[DFT-HSE06] corundum alumina, diffusion of interstitial platinum, +2 charge state, unpaired electrons: 2 (remark: If the spin changes on the way, to 0 unpaired electrons, the barrier in r2SCAN could be as low as 1.50 eV; If the spin changes on the way, to 0 unpaired electrons, the barrier in HSE06 could be as low as 1.47 eV): migration barrier (in all three dimensions) = 2.61 eV
[DFT-HSE06] BN (F-43m), Cr migration by the interstitial mechanism, zinc-blende, charge 0 (remark: At the highest saddle the closed shell isn't the lowest electronic state): migration barrier (in all three dimensions) = 4.14 eV
[RPA+ on HSE06's orbitals] bulk 2H-tungsten disulfide, diffusion of interstitial nitrogen, -1 charge state (remark: The program warned of gap_may_close; this method missed its lab check): migration barrier (within the (0 0 1) plane) = 2.91 eV
[RPA+ on HSE06's orbitals] zinc-blende gallium phosphide, diffusion of interstitial tin, neutral: migration barrier (in all three dimensions) = 1.06 eV
[r²SCAN on a learned potential's paths] Mo5As4 (I4/m), vacancy-mediated molybdenum self-diffusion, path: the easiest: migration barrier = 3.05 eV
[DFT-r2SCAN] zinc-blende ZnS, diffusion of interstitial vanadium, +2 charge state, unpaired electrons: 3 (remark: By the program's test, r2SCAN's top is a crossing of two electronic states, and not a smooth saddle; this method missed its lab check): migration barrier (in all three dimensions) = 1.64 eV
[DFT-HSE06] anatase titanium dioxide, diffusion of interstitial silver, +2 charge state, unpaired electrons: 1: migration barrier (in all three dimensions) = 1.01 eV
[DFT-r2SCAN] GeO2 (P42/mnm), Ta migration by the vacancy mechanism, rutile, on Ge's site, paired with a vacancy of Ge, charge -3: migration barrier (along [0 0 1]) = 4.17 eV, top of the highest hop in which the guest moves = 3.48 eV, upper bound on the migration barrier (in all three dimensions) = 4.46 eV
[DFT-HSE06] polar orthorhombic hafnium oxide, diffusion of interstitial boron, +3 charge state (remark: this method missed its lab check): migration barrier (along [0 0 1]) = 0.68 eV
[DFT-r2SCAN] zinc-blende gallium arsenide, vacancy-assisted diffusion of substitutional iron on gallium sites, -3 charge state, unpaired electrons: 5: migration barrier (in all three dimensions) = 1.92 eV, top of the highest hop in which the guest moves = 1.08 eV
[DFT-HSE06] wurtzite zinc oxide, diffusion of interstitial indium, +3 charge state (remark: r2SCAN's barrier changed by +0.34 eV from the smaller supercell to the larger, so it may not be converged in the cell's size): migration barrier (within the (0 0 1) plane) = 1.45 eV
[RPA+ on HSE06's orbitals] diamond-cubic silicon, diffusion of interstitial vanadium, +2 charge state, unpaired electrons: 3: migration barrier (in all three dimensions) = 1.59 eV
[DFT-HSE06] rhombohedral lanthanum aluminate, diffusion of interstitial palladium, +2 charge state: migration barrier (in all three dimensions) = 3.35 eV
[RPA+ on HSE06's orbitals] HfSiO4, Fe migration by the interstitial mechanism, zircon-type, charge +3, unpaired electrons: 5 (remark: this method missed its lab check): migration barrier (along [0 0 1]) = 0.43 eV
[DFT-HSE06] wurtzite gallium nitride, diffusion of interstitial nickel, +2 charge state, unpaired electrons: 2: migration barrier (within the (0 0 1) plane) = 1.68 eV
[r²SCAN on a learned potential's paths] hexagonal InGaO3 (P63/mmc), O migration by the vacancy mechanism, charge: -2, path: the easiest: migration barrier = 1.35 eV
[DFT-r2SCAN] β-gallium oxide, diffusion of interstitial helium, neutral: migration barrier (along [0 1 0]) = 0.60 eV, upper bound on the migration barrier (within the (2 0 -1) plane) = 1.45 eV, upper bound on the migration barrier (in all three dimensions) = 1.87 eV
[HSE06 on a learned potential's paths] scheelite zirconium germanate, diffusion of interstitial zirconium, ion charge: 4, path: the easiest: migration barrier = 3.26 eV
[DFT-r2SCAN] monoclinic zirconia, diffusion of interstitial tin, neutral: migration barrier (along [1 0 1]) = 2.17 eV, upper bound on the migration barrier (in all three dimensions) = 2.43 eV
[DFT-r2SCAN] 4H-silicon carbide, diffusion of interstitial lanthanum, +3 charge state (remark: this method missed its lab check): migration barrier (within the (0 0 1) plane) = 2.70 eV
[RPA+ on r²SCAN's orbitals] β-silicon nitride, diffusion of interstitial potassium, +1 charge state (remark: this method missed its lab check): migration barrier (along [0 0 1]) = 0.09 eV
[CCSD(T) embedded in RPA+] zinc-blende ZnSe, diffusion of interstitial carbon, +2 charge state (remark: this method missed its lab check): migration barrier (in all three dimensions) = 0.70 eV
[DFT-r2SCAN] bixbyite scandium oxide, vacancy-assisted diffusion of substitutional iron on scandium sites, -3 charge state, unpaired electrons: 5: migration barrier (in all three dimensions) = 2.31 eV, top of the highest hop in which the guest moves = 1.86 eV
[DFT-HSE06] zinc-blende cadmium telluride, diffusion of interstitial arsenic, +1 charge state: migration barrier (in all three dimensions) = 0.62 eV